Computed values

At the r2SCAN meta-GGA level, ErZn2 [Imma, #74] shows an unscreened Drude plasma energy of 4.39 eV, a minimum principal-axis bare plasma energy ħω_p,min of 3.90 eV, a lowest plasmon energy of 13.53 eV, a Q_LSP (−ε′/ε″) at 633 nm of 0.59, a fraction of incident sunlight absorbed by an opaque specimen of 37 % and a visible light transmittance of a 10 nm film of 38 %.
According to r2SCAN meta-GGA, MgAu8Sn2 [Immm] has an unscreened Drude plasma energy of 5.67 eV, a minimum principal-axis bare plasma energy ħω_p,min of 5.24 eV, a Q_LSP (−ε′/ε″) at 633 nm of 1.2, a fraction of incident sunlight absorbed by an opaque specimen of 23 %, a visible light transmittance of a 10 nm film of 27 % and a spectral width of the indefinite-permittivity range of 0.00 eV.
At the r2SCAN meta-GGA level, MgZr2Ir2 [P4/mbm, #127] shows an unscreened Drude plasma energy of 4.13 eV, a minimum principal-axis bare plasma energy ħω_p,min of 3.59 eV, a lowest plasmon energy of 13.93 eV, a fraction of incident sunlight absorbed by an opaque specimen of 45 %, a visible light transmittance of a 10 nm film of 26 % and a spectral width of the indefinite-permittivity range of 0.00 eV.
At the r2SCAN meta-GGA level, MgAgInSn [Cm, #8] shows an unscreened Drude plasma energy of 4.75 eV, a minimum principal-axis bare plasma energy ħω_p,min of 3.22 eV, a lowest plasmon energy of 11.38 eV, a Q_LSP (−ε′/ε″) at 633 nm of 0.18, a fraction of incident sunlight absorbed by an opaque specimen of 32 % and a visible light transmittance of a 10 nm film of 13 %.